{"compound": "SnSeTe", "system": "ultrathin sheet, with the lattice vectors of MoSeTe", "method": "optB88-vdW", "min. optical phonon freq. at Γ (imag. as negative) [cm-1]": 25.26}
{"compound": "AlB2-type ZrB2", "space_group": "P6/mmm", "system": "-1.2% biaxial strain in the (0001) plane", "method": "DFT (PBE)", "min. optical phonon freq. at Γ (imag. as negative) [cm-1]": 455.9}
{"compound": "Sn5Si3", "space_group": "P-43m", "method": "r2SCAN meta-GGA", "min. optical phonon freq. at Γ (imag. as negative) [cm-1]": 55.11}
{"compound": "3R-MoS2", "space_group": "R3m", "system": "+1.5% biaxial strain in the (0001) plane", "method": "DFT-LDA", "min. optical phonon freq. at Γ (imag. as negative) [cm-1]": 288.5}
{"compound": "wurtzite zinc telluride", "space_group": "P6_3mc", "system": "under uniaxial strain of -2% in the [0001] direction", "method": "bond-order (force field)", "min. optical phonon freq. at Γ (imag. as negative) [cm-1]": 61.09}
{"compound": "TiPtS4", "space_group": "P2/m", "system": "at 4.5 GPa", "method": "PBE+D3(BJ)", "min. optical phonon freq. at Γ (imag. as negative) [cm-1]": -199.9}
{"compound": "titanium monosilicide (TiSi)", "space_group": "Cmmm", "system": "under uniaxial strain of +0.8% in the [001] direction", "method": "DFT-LDA", "min. optical phonon freq. at Γ (imag. as negative) [cm-1]": 129.1}
{"compound": "GeSiO4", "space_group": "Cmmm", "system": "under uniaxial strain of +2.4% in the [100] direction", "method": "DFT (PBE)", "min. optical phonon freq. at Γ (imag. as negative) [cm-1]": 189.4, "average electronic part of the relative permittivity": 3.967}
{"compound": "Pb2SnTiO6", "space_group": "P4/mmm", "method": "DFT (PBE)", "min. optical phonon freq. at Γ (imag. as negative) [cm-1]": -205.6}
{"compound": "Al2SeS", "space_group": "P-6m2", "method": "rev-vdW-DF2", "min. optical phonon freq. at Γ (imag. as negative) [cm-1]": 27.01}
{"compound": "3R-molybdenum ditelluride", "space_group": "R3m", "method": "rVV10", "min. optical phonon freq. at Γ (imag. as negative) [cm-1]": 111.9}
{"compound": "ZrPtSi", "space_group": "Pnma", "method": "MACE-MPA-0 (machine-learned potential)", "min. optical phonon freq. at Γ (imag. as negative) [cm-1]": 81.66}
{"compound": "V4HCl", "space_group": "P-1", "method": "PET-OMat-S (machine-learned potential)", "min. optical phonon freq. at Γ (imag. as negative) [cm-1]": -445.4}
{"compound": "Mg3ZnO4", "space_group": "P4/mmm", "method": "r2SCAN meta-GGA", "min. optical phonon freq. at Γ (imag. as negative) [cm-1]": 151.1, "average electronic part of the relative permittivity": 3.400}
{"compound": "tin(IV) sulfide (SnS2)", "space_group": "I-42d", "method": "DFT (PBEsol)", "min. optical phonon freq. at Γ (imag. as negative) [cm-1]": 63.69, "average electronic part of the relative permittivity": 5.896, "zero-frequency electronic refractive index (directional average)": 2.428, "experiment": "SnS2 (P-3m1): electronic permittivity = 5.7 (along c, infrared reflectivity), refractive index = 2.16 (at 589 nm, least principal value)"}
{"compound": "Al4PAs2Sb", "space_group": "R3m", "system": "+1% strain along [0001], no Poisson relaxation", "method": "DFT (PBEsol)", "min. optical phonon freq. at Γ (imag. as negative) [cm-1]": 48.18}
{"compound": "copper diphosphide (CuP2)", "space_group": "P2_1/c", "system": "under uniaxial strain of +2.4% in the [010] direction", "method": "DFT (PBEsol)", "min. optical phonon freq. at Γ (imag. as negative) [cm-1]": 92.36}
{"compound": "MnFePtPd5", "space_group": "Pmmm", "method": "MACE-MPA-0 (machine-learned potential)", "min. optical phonon freq. at Γ (imag. as negative) [cm-1]": 66.95}
{"compound": "YZrPt2", "space_group": "Amm2", "method": "SevenNet-0 (machine-learned potential)", "min. optical phonon freq. at Γ (imag. as negative) [cm-1]": 42.89}
{"compound": "PdCoOS", "space_group": "R3m", "method": "SevenNet-l3i5 (machine-learned potential)", "min. optical phonon freq. at Γ (imag. as negative) [cm-1]": 69.68}
{"compound": "SrCd2Ag", "space_group": "P4/mmm", "system": "with the lattice vectors of SrIn2Ag", "method": "PET-OMat-S (machine-learned potential)", "min. optical phonon freq. at Γ (imag. as negative) [cm-1]": 48.62}
{"compound": "ThPt2Si2", "space_group": "P4/nmm", "system": "-2% biaxial strain in the (001) plane", "method": "CHGNet 0.3.0 (machine-learned potential)", "min. optical phonon freq. at Γ (imag. as negative) [cm-1]": 32.79}
{"compound": "Ca6BiSiN2", "space_group": "Fm-3m", "method": "r2SCAN meta-GGA", "min. optical phonon freq. at Γ (imag. as negative) [cm-1]": 63.19}
{"compound": "RhPtCu6", "space_group": "P-6m2", "method": "MACE-MPA-0 (machine-learned potential)", "min. optical phonon freq. at Γ (imag. as negative) [cm-1]": 71.51}
{"compound": "HfZrNb2O8", "space_group": "Pm", "method": "MACE-MPA-0 (machine-learned potential)", "min. optical phonon freq. at Γ (imag. as negative) [cm-1]": 79.47}
{"compound": "Al3PAs2", "space_group": "Imm2", "system": "under uniaxial strain of -2% in the [010] direction", "method": "DFT (PBEsol)", "min. optical phonon freq. at Γ (imag. as negative) [cm-1]": 90.23, "average electronic part of the relative permittivity": 9.078, "zero-frequency electronic refractive index (directional average)": 3.013}
{"compound": "PbGeO3", "space_group": "Pm-3m", "method": "DFT (PBE)", "min. optical phonon freq. at Γ (imag. as negative) [cm-1]": 58.94}
{"compound": "CsV2P2", "space_group": "I4/mmm", "method": "PET-OMat-S (machine-learned potential)", "min. optical phonon freq. at Γ (imag. as negative) [cm-1]": 60.38}
{"compound": "InGaPAs", "space_group": "P3m1", "system": "(0001) in-plane biaxial strain of -1.2%", "method": "GFN1-xTB (tight binding)", "min. optical phonon freq. at Γ (imag. as negative) [cm-1]": 36.24}
{"compound": "In2Ga3TiSb6", "space_group": "Pmm2", "method": "PET-OMat-S (machine-learned potential)", "min. optical phonon freq. at Γ (imag. as negative) [cm-1]": 29.81}
{"compound": "InAlNSb", "space_group": "P3m1", "method": "DFT (PBE)", "min. optical phonon freq. at Γ (imag. as negative) [cm-1]": 60.41}
{"compound": "ZrTiCo2P2", "space_group": "P-4m2", "method": "DFT (PBEsol)", "min. optical phonon freq. at Γ (imag. as negative) [cm-1]": 166.8, "average electronic part of the relative permittivity": 18.07, "zero-frequency electronic refractive index (directional average)": 4.251}